Calculated properties

When B2 MgAu in Pm-3m is calculated with r2SCAN with the RPA's correction, the mean energy of a set of vacancies with the RPA's correction is 0.91 eV.

We ran r2SCAN with the RPA's correction on BaPt in P6_3/mmc and found that its mean energy of a set of vacancies with the RPA's correction is 1.57 eV.

We ran r2SCAN+rVV10 with the RPA's correction on B27 TiSi and found that its mean energy of a set of vacancies with the RPA's correction is 2.19 eV.

When potarite (PdHg) is calculated with the RPA on a set of vacancies (on r2SCAN's orbitals, as a correction to LDA), the mean energy of a set of vacancies with the RPA's correction is 0.70 eV.